Compound	Symmetry	Case	Functional	Remark	Result	experiment
a-Al₂O₃ on a-InGaZnO₄	-	O vacancy (charge 0; 6.4 Å into the amorphous InGaZnO4 from the interface; nearest its centre are In at 1.8 Å, Zn at 1.9 Å and In at 2.0 Å) in a stack	PBEsol on HSE06 geometries	atoms' shifts narrowly missed their lab check; one small model of the interface	mean initial-state O 1s core-electron binding energy shift (ΔCEBE) induced by the defect on 2 atoms lying 2.6 Å from its centre 0.33 eV; defect-induced initial-state O 1s core-level shift for one atom 2.9 Å from the defect center 0.19 eV; defect-induced initial-state O 1s core-level shift for one atom 3.2 Å from the defect center 0.15 eV; defect-induced initial-state O 1s core-level shift for one atom 3.5 Å from the defect center 0.28 eV; defect-induced initial-state Ga 2p core-level shift for one atom 3.5 Å from the defect center 0.22 eV; defect-induced initial-state Ga 2p core-level shift for one atom 3.6 Å from the defect center 0.12 eV	-
amorphous InGaZnO_x (In/Ga/Zn molar ratio 2/1/3)	-	Zn atom (bonded to 4 O at 1.95 to 2.02 Å), pristine structure from quench run 1	r2SCAN with semicore states	such values missed their lab check; a learned potential made the glass	electric quadrupole interaction constant C_Q(⁶⁷Zn) 20.0 MHz	-
surface reaction Al(CH₃)(ads) + H(ads) → Al(ads) + CH₄(ads) on W(110)	-	-	r2SCAN+rVV10//rev-vdW-DF2	the same calculation in rev-vdW-DF2 missed its lab check	activation barrier from reactants adsorbed at infinite separation 2.10 eV	-
the gas-phase dissociative ionization e⁻ + Ga(allyl)Me → GaMe⁺ + allyl + 2 e⁻	-	-	CCSD(T)//ωB97X-D3(BJ)	not checked against measurements	reaction threshold energy from thermochemistry at 0 K 8.67 eV	-
hexagonal AlPdY	P-62m	cell and coordinates from the r²SCAN meta-GGA	HSE06 + Boltzmann transport with a constant mean free path	the same calculation in r2SCAN missed its lab check; may not be converged; so anisotropic that a polycrystal's value can lie far from the mean	ordinary Hall coefficient for B ∥ a and ωcτ ≪ 1 at 295 K (RH < 0 for electrons) 0.616 ×10⁻¹⁰ m³/C; low-field ordinary RH (295 K, H ∥ c) 1.22 ×10⁻¹⁰ m³/C; direction-averaged ordinary low-field Hall coefficient RH at 295 K (negative for electrons) 0.817 ×10⁻¹⁰ m³/C	-
initially bare amorphous InGaZnO₄ surface at an adsorbed HCl coverage of 7.7 nm⁻²	-	surface unit cell of 1.16 nm²	rev-vdW-DF2//r2SCAN+rVV10	a rebuilt layer, which a real surface needn't reach; one patch of a glass that a learned potential made	modification-induced vacuum level shift, measured against the potential deep inside the slab 0.00 eV	-
elemental silicon-I	-	interstitial Nb atom, charge 0, spin 1/2, about C3v symmetry, nucleus: Si with 4 Si at 2.33 to 2.35 Å, 4.53 Å from the atom with the most spin, mean of 3 alike	HSE06	sensitive to the k-mesh; the isotropic part lacks core polarization	smallest-magnitude principal value of the ²⁹Si hyperfine tensor -12.1 MHz; ²⁹Si principal hyperfine coupling constant (intermediate in magnitude) -12.1 MHz; ²⁹Si HF tensor principal value Aii (largest in magnitude) -13.6 MHz	-
S-decorated O vacancy near the interface of amorphous HfO₂ on amorphous InGa₃Zn₂O₈	-	at a depth of 0.2 Å in amorphous HfO₂ from interface 1	TASK	one site in one model; the glass itself may hold the carrier; includes a wider rearrangement of the stack; the same calculation in HSE06 missed its lab check	thermodynamic transition level ε(+4/0) relative to the valence band maximum of amorphous InGa₃Zn₂O₈ 1.93 eV	-
ionizing electron–W(NO) collision yielding NO⁺ + W + 2e in the gas phase	-	-	r2SCAN-D4//ωB97X-D3(BJ)	not checked against measurements; a ground state's spin is unsure	reaction threshold energy from thermochemistry at 0 K 12.94 eV	-
fluorinated wurtzite ZnO(10-10), with 11.9 F per nm²	-	O atom (in CHO2; bonded to C, and to 2 Zn of the surface) of reacted HCOOH (split into CHO2 (on Zn) and H (on O)), θ = 0.75 nm⁻²	PBEsol ΔSCF on r2SCAN+rVV10 geometries	its lab check passed, but had no case like this; the surface is metastable, as it has a lower form; other products may be lower	BE(O 1s) relative to E_vac of the surface prior to adsorption (single-line experimental calibration) 538.77 eV; ΔBE(O 1s) vs. the substrate peak 1.58 eV	-
polar orthorhombic (Pca21) Hf0.5Zr0.5O2 with Y on 12.5% of the cation sites and Nb on 12.5% of the cation sites	-	stress-free, one quasi-random Hf12Zr12Y4Nb4O64 cell, uniform polarization reversal with the polar and spacer layers swapping roles	HSE06 on r2SCAN+rVV10 geometries	another path to the same state is lower	calculated band gap (at the transition state) 5.1 eV	-
cubic copper	Fm-3m	(1 1 0)-oriented surface, reconstruction not included	PBEsol	not checked against measurements	work function Φ 4.5 eV	work function = 4.48 eV (fcc, single crystal, (110) face, photoemission)
a-Si₃N₄ surface bearing 4.3 NH₂ groups and 4.3 NH groups per nm²	-	(2,4-dimethylpentadienyl)(ethylcyclopentadienyl)ruthenium adsorbed on a full inhibitor layer of acetylacetone (enol) (bound by Hacac + NH2* → C5H7O2* + NH3; 3.4 per nm²), 1.16 nm² surface unit cell, gas-phase pressure of 10 Pa	transition-state theory on HSE06-D3(BJ)//r2SCAN+rVV10	not checked against measurements; one patch of a glass that a learned potential made; the slab has a lower form; with estimated vibrations	lg θeq for molecular adsorption at 250 °C, with no reactions considered -8.6	-
beta-gallium sesquioxide	-	C-F pair (C_O–F_O), charge 0, spin 1/2, on the O site with 3 Ga at a mean 1.91 Å and the O site with 3 Ga at a mean 1.87 Å, about C1 symmetry, nucleus: O with 3 Ga at 1.80 to 1.98 Å, 2.89 Å from the atom with the most spin	DD-PBE0 on HSE06 geometries	this charge is never the stable one	isotropic hyperfine interaction with the oxygen-17 nucleus -20.1 MHz; anisotropic ¹⁷O hyperfine coupling constant b (A∥ = a + 2b) -5.26 MHz; eQV_zz/h at the ¹⁷O nucleus 6.78 MHz; net spin within the atom's Voronoi cell 0.037 electrons	-
aniline adsorbed on Co(0001), with a full layer of H in fcc hollows	-	associative (non-dissociative) adsorption at 1.19 nm⁻²	r2SCAN+rVV10	not checked against measurements	binding energy to the surface (negative if bound) -0.71 eV	-
gas-phase dissociation Mo(NtBu)Br → MoBr + NtBu	-	-	ωB97M-V//ωB97X-D3(BJ)	not checked against measurements	ΔE_diss(0 K) 4.44 eV	-